SrPdRhGe2 (space group No. 119), fixed CaPdRhGe2 cell; LDA; density of states within about 0.2 eV of the Fermi level 0.609 states/eV per atom
VGeP (space group No. 129), fixed TaGeP cell; HISS; density of states within about 0.2 eV of the Fermi level 0.164 states/eV per atom
RbAuS (space group P-6m2), on the lattice of RbAgS; SCAN+rVV10; density of states within about 0.2 eV of the Fermi level 0.062 states/eV per atom
MoNbRuCu (space group No. 10), fixed TaNbRuCu cell; BEEF-vdW; density of states within about 0.2 eV of the Fermi level 0.883 states/eV per atom; mean Fermi velocity 3.825 10⁵ m/s
Au2AgZn (space group P4/mmm), at 12 GPa; HSE; density of states within about 0.2 eV of the Fermi level 0.229 states/eV per atom; mean Fermi velocity 12.61 10⁵ m/s
Mg3Y (space group No. 221); HSEsol; density of states within about 0.2 eV of the Fermi level 0.673 states/eV per atom; mean Fermi velocity 5.839 10⁵ m/s
MgLa2Al7 (space group P-4m2); WC; density of states within about 0.2 eV of the Fermi level 0.537 states/eV per atom
AuCuAg (space group No. 156); HSEsol; density of states within about 0.2 eV of the Fermi level 0.217 states/eV per atom
Li3Ga (space group No. 225); MS2; density of states within about 0.2 eV of the Fermi level 0.391 states/eV per atom; mean Fermi velocity 8.203 10⁵ m/s
beta-CoGa, pressure: 9 GPa; r²SCAN; density of states within about 0.2 eV of the Fermi level 0.587 states/eV per atom; mean Fermi velocity 2.764 10⁵ m/s; shear modulus (Hill average) 97.01 GPa; Young's modulus (Hill average) 256.9 GPa; elastic constant C11 311.9 GPa; elastic constant C12 208.7 GPa
NbAl3 (space group No. 123); GGA-PBEsol; density of states within about 0.2 eV of the Fermi level 0.443 states/eV per atom; mean Fermi velocity 5.713 10⁵ m/s; shear modulus (Hill average) 37.75 GPa; Young's modulus (Hill average) 101.7 GPa; elastic constant C11 240.6 GPa; elastic constant C12 61.78 GPa
AuCu2AsTe4 (space group No. 121); PBEsol+D3; density of states within about 0.2 eV of the Fermi level 0.351 states/eV per atom
Hf4AuZnN2 (space group No. 187); MS-PBEl; density of states within about 0.2 eV of the Fermi level 0.439 states/eV per atom
CoNiTe2O2 (space group No. 99), (001) in-plane biaxial strain of -1.2%; r²SCAN; density of states within about 0.2 eV of the Fermi level 0.521 states/eV per atom; spin polarisation near the Fermi level 15.75 %; largest spin moment on one atom 2.158 μB
Ti4TaCu3 (space group No. 123); LDA; density of states within about 0.2 eV of the Fermi level 1.262 states/eV per atom
ScAgCd2 (space group No. 225), under biaxial strain of +1.6% in the (111) plane, other dimensions fixed; rSCAN; density of states within about 0.2 eV of the Fermi level 0.450 states/eV per atom; mean Fermi velocity 5.949 10⁵ m/s
L10 AuCu; HSE; density of states within about 0.2 eV of the Fermi level 0.188 states/eV per atom
body-centered tetragonal In, (100) in-plane biaxial strain of +1.5%; HSE; density of states within about 0.2 eV of the Fermi level 0.382 states/eV per atom; mean Fermi velocity 17.35 10⁵ m/s
Sc2NbZn (space group No. 123), under biaxial strain of -3.6% in the (100) plane, other dimensions fixed; PBEsol+SOC; density of states within about 0.2 eV of the Fermi level 0.898 states/eV per atom; mean Fermi velocity 2.996 10⁵ m/s
Y5SbBi4 (space group No. 71); GGA-PBEsol; density of states within about 0.2 eV of the Fermi level 0.157 states/eV per atom; shear modulus (Hill average) 34.19 GPa; Young's modulus (Hill average) 86.35 GPa; Poisson's ratio (Hill average) 0.263; longitudinal speed of sound in a polycrystal 3.700 km/s; transverse speed of sound in a polycrystal 2.099 km/s
MnRh2Al3 (space group No. 123); MS1; density of states within about 0.2 eV of the Fermi level 0.313 states/eV per atom; spin polarisation near the Fermi level -43.66 %; largest spin moment on one atom 1.855 μB
ScNb2Mg (space group No. 123); BEEF-vdW (remark: doubtful: the average over energy may be far from the value at the Fermi level itself, and can even change the other way); density of states within about 0.2 eV of the Fermi level 1.154 states/eV per atom
HfZrO (space group No. 156), +1.2% [0001]/[1-100] shear strain; HSE; density of states within about 0.2 eV of the Fermi level 0.210 states/eV per atom; mean Fermi velocity 7.172 10⁵ m/s
TiVW (space group No. 156); LDA; density of states within about 0.2 eV of the Fermi level 1.271 states/eV per atom; mean Fermi velocity 2.789 10⁵ m/s
Sn2ZnN (space group No. 194), fixed Ti2ZnN cell; r²SCAN+SOC; density of states within about 0.2 eV of the Fermi level 0.298 states/eV per atom
NbPd2 (space group No. 63), fixed NbNi2 cell; GGA-PBEsol; density of states within about 0.2 eV of the Fermi level 0.683 states/eV per atom; Drude plasma energy (mean over directions) 5.030 eV; resistivity times mean free path, ρλ (mean over directions) 9.148 10⁻¹⁶ Ω m²
CaZnGa2Al (space group No. 119), under biaxial strain of +3% in the (001) plane, other dimensions fixed; r²SCAN; density of states within about 0.2 eV of the Fermi level 0.222 states/eV per atom; energy relative to the unstrained cell 15.77 meV/atom; mean in-plane stress, positive in tension 4.106 GPa
LaPdAl4Ge2 (space group No. 166); optPBE-vdW; density of states within about 0.2 eV of the Fermi level 0.240 states/eV per atom
Hf2TiN3 (space group Immm); HSE; density of states within about 0.2 eV of the Fermi level 0.312 states/eV per atom
Ti2Pd2Zn2InAl (space group No. 115); r²SCAN; density of states within about 0.2 eV of the Fermi level 0.450 states/eV per atom
In2AlP2As (space group P-3m1); optB86b-vdW; density of states within about 0.2 eV of the Fermi level 0.452 states/eV per atom
CrFe4Pd (space group F-43m); HSEsol; density of states within about 0.2 eV of the Fermi level 0.232 states/eV per atom; spin polarisation near the Fermi level 11.87 %; largest spin moment on one atom 3.804 μB